When Cd3HgS2Te2 [Pm] is calculated with GGA-PBEsol, the energy of formation is -0.38 eV per atom.
When chromium cobalt telluride (CrCo2Te4) [C2/m, no. 12] is calculated with BLYP (remark: doubtful: it includes the strain energy of another functional's geometry), the energy of formation is 0.17 eV per atom.
When CrRh6Ag intermetallic [P4/mmm, no. 123] is calculated with SevenNet-l3i5 (machine-learned potential), the energy of formation is 0.01 eV per atom.
When TiHf2SiC4 [P3m1, no. 156] (P3m1-ordered, unlike-pair fraction 10%) is calculated with HSE, the energy of formation is -0.27 eV per atom.
We ran HSE on Zn3STe2 [P3m1, no. 156] (remark: doubtful: it includes the strain energy of another functional's geometry) and found that its energy of formation is -0.65 eV per atom.
We ran PET-OMAD-S (machine-learned potential) on CaLaAuGa intermetallic [F-43m, no. 216] and found that its energy of formation is -0.70 eV per atom.
We ran GGA-PBEsol on CdK2Cs2AsP [R-3m, no. 166] (R-3m-ordered, unlike-pair fraction 100%) and found that its energy of formation is -0.36 eV per atom.
We ran LDA on Sc2CoAl intermetallic [P4/mmm, no. 123] and found that its energy of formation is -0.46 eV per atom.
When barium aluminum hafnium oxide (BaAl2HfO6) [R-3, no. 148] is calculated with mBEEF, the energy of formation is -3.40 eV per atom.
When potassium calcium lead iodide (K2CaPbI6) [Fm-3m, no. 225] is calculated with GGA-PBEsol, the energy of formation is -1.35 eV per atom.
We ran r²SCAN on TiRh2Al5 [Cm] and found that its energy of formation is -0.57 eV per atom.
When hafnium titanium molybdenum sulfide (HfTiMoS6) [R3, no. 146] is calculated with HSE (remark: doubtful: it includes the strain energy of another functional's geometry), the energy of formation is -1.21 eV per atom.
We ran LDA on ordered AlP0.625As0.375 [Amm2, no. 38] (remark: doubtful: it includes the strain energy of another functional's geometry) and found that its energy of formation is -0.55 eV per atom.
When calcium tungsten sulfide (CaWS4) [I4_1/a, no. 88] is calculated with r²SCAN, the energy of formation is -1.07 eV per atom.
When AlMo intermetallic [I4_1/amd, no. 141] is calculated with RPA@r2SCAN, the energy of formation is -0.20 eV per atom.
When FeCaSrGeO6 [P4/nmm, no. 129] is calculated with r²SCAN, the energy of formation is -2.36 eV per atom.